Calculated properties

| Formula | System | Functional | Remark | Result |
|---|---|---|---|---|
| aq. H₂O₂ oxidation of InCl₂(H₂O)-NH₂ (In-N bond, InN cluster model) | 3 further explicit waters, etchant at 1 mol/L, multistep oxidation | ωB97M-V/SMD//B3LYP-D4 | this method missed its lab check; no saddle was found, so a constrained structure stands in for it; includes the metal's uptake of water; the metal may hold too few waters | ΔG‡(TS1) vs. separated reactants (In–O formation, 25 °C) 47.0 kJ/mol |
| H₂F₃⁻-mediated Ge–Si bond scission in the SiGe model cluster GeH₂(SiH₃)-SiH₃ in water | 3 further explicit waters, etchant at 1 mol/L, direct path with no adduct | ωB97M-V/SMD//B3LYP-D4 | this method missed its lab check; the change with temperature is unreliable; ωB97M-V's barriers for Ge and SiGe are far above those from measured etch rates | ΔG‡ at 80 °C (maximum rise in G from the reactants or any prior minimum) 178.7 kJ/mol; common logarithm of the transition-state theory (TST) rate per bond per second in 1 molar etchant at 80 °C -13.6 |
| gas-phase reaction [In(OiPr)]2 → 2 In(OiPr) | - | ωB97M-V//PBE0-D3(BJ) | not checked against measurements | enthalpy of dissociation at 298 K 157.9 kJ/mol; ΔG (298 K, 1 bar) 98 kJ/mol; ΔG (500 K, 1 bar) 55 kJ/mol; ΔG (700 K, 1 bar) 14 kJ/mol |
| Ge-Si bond breaking by H2O in the water-solvated Ge(SiH₃)₂F-SiH₃ cluster model of SiGe | 3 further explicit waters, in pure water, associative path | LC-ωPBE-D3(BJ)/SMD//B3LYP-D4 | this method missed its lab check; ωB97M-V's barriers for Ge and SiGe are far above those from measured etch rates | ΔG‡ at 25 °C (maximum rise in G from the reactants or any prior minimum) 173.2 kJ/mol; log10 k (Eyring, per bond, k in s⁻¹, 25 °C, pure water) -17.5 |
| amorphous HfO2 with 6.7 OH per nm² | reaction OH* + MeSH → SMe* + H2O (MeSH = methanethiol), 1.19 nm² cell | ωB97M-V//r²SCAN+rVV10 | r2SCAN+rVV10 missed its lab check on barriers; an unconfirmed saddle; one patch of a glass that a learned potential made; the saddle may be that of another motion | surface reaction barrier starting from the adsorbed state 0.56 eV; transition-state energy referenced to the reactants at infinite separation -0.32 eV |
| first transition state in the aqueous cleavage of the Ge-Cl bond of Ge(OH)3-Cl by acid hydrolysis with H3O⁺ | 3 further explicit waters, etchant at 1 mol/L, associative path; at this point: Ge-O forms | ωB97M-V/SMD//B3LYP-D4 | - | Wiberg bond order between the central Ge and the leaving Cl 0.84; IAO atomic charge at the Ge centre 1.62 e; intrinsic atomic orbital (IAO) charge of the departing chlorine -0.35 e; Ge-O Wiberg bond order (forming bond) 0.11 |
| MeOH adsorbed on dried amorphous SiO2, with strained, exposed Si and 1.4 free OH per nm² | coverage 0.69 per nm², intact | r²SCAN+rVV10 | this method missed its lab check; one small patch, and a learned potential made the glass; the surface is metastable, as it has a lower form | Ead (negative values indicate attraction to the surface) -1.32 eV |
| reduced-density amorphous InGaZnO₄ (ρ = 4.75 g cm⁻³) | O atom (bonded to 1 In and 2 Ga at 1.84 to 2.32 Å), defect-free, quenched sample 4 | LAK on r²SCAN geometries | such values missed their lab check; a learned potential made the glass | nuclear quadrupole coupling constant C_Q of ¹⁷O 3.93 MHz |
| CH2CHCHCH adsorbed on Si-terminated hexagonal MoSi2(10-11) | - | rev-vdW-DF2 | this method missed its lab check | energy of formation from CH₄(g) and H₂(g) 3.43 eV |
| cubic zinc sulphide | sodium–hydrogen defect pair (Na(Zn)–Hᵢ), charge 0, C3v symmetry, atom: the defect's H, with 1 S as neighbours | r2SCAN | - | largest eigenvalue of the on-site force-constant matrix (all other atoms held fixed) 24.8 eV/Å²; on-site force constant along the intermediate principal axis (all other atoms fixed) 0.93 eV/Å²; on-site force constant along the softest direction (all other atoms fixed) 0.92 eV/Å²; decrease in harmonic zero-point energy on replacing hydrogen with deuterium 64 meV |
| zinc-blende-type GaN alloyed with Zn and Hf at cation fractions of 16.7% and 16.7%, respectively | stress-free, one quasi-random Ga32Zn8Hf8N48 cell | LDA | not checked against measurements | a-axis lattice parameter 4.538 Å |
| gas-phase dissociative ionization e⁻ + Ti(NHMe)(OMe)3 → Ti(OMe)3 + NHMe⁺ (rearranged) + 2 e⁻ | - | B2GP-PLYP-D3(BJ)//ωB97X-D3(BJ) | not checked against measurements | Eth (thermochemical, 0 K) 9.24 eV |
| the gas-phase ligand exchange SiH(CH3)3 + SiH2Cl2 → SiCl(CH3)3 + SiH3Cl | - | ωB97M-V//ωB97X-D3(BJ) | - | Eckart transmission coefficient for the highest-energy transition state at 100 °C 1; Eckart transmission coefficient for the highest-energy transition state at 200 °C 1; Eckart transmission coefficient for the highest-energy transition state at 300 °C 1; Eckart transmission coefficient for the highest-energy transition state at 400 °C 1 |
| Ag/1H-WSe₂ free-standing monolayer with one Se2 double vacancy, both Se atoms of a column removed (one Ag atom) | - | HSE06+rVV10 on r²SCAN+rVV10 geometries | not checked against measurements | ΔE‡ for passage through the sheet, relative to the landing site 3.15 eV |
| Mo(110)-(2×1)-O (θ = 1/2, 3-fold hollow sites) | C atom (bonded to 3 H and Al, and to Mo of the surface) of intact adsorbed AlMe3, coverage 0.89 per nm² | PBEsol ΔSCF on r²SCAN+rVV10 geometries | its lab check passed, but had no case like this; at best metastable, as a reacted form is lower | BE(C 1s) relative to the Fermi edge with single-line experimental calibration 283.44 eV |
| 4H-SiC (P63mc) with a substitutional P concentration of 1.3×10²¹/cm³ (2.78% of Si lattice sites) | periodic array of neutral dopants, site beside 4 C (quasi-cubic), at the undoped r2SCAN lattice, site symmetry 3m, no spin-orbit coupling | TASK on r²SCAN geometries | not checked against measurements; another form is close in energy, and other methods may prefer it | penetration of the Fermi level into the rigid conduction band of the undoped host filled with as many electrons 0.431 eV; density of states at the Fermi energy for a rigid-band model of the pristine host with equal electron density 7.2e+21 per eV per cm³ |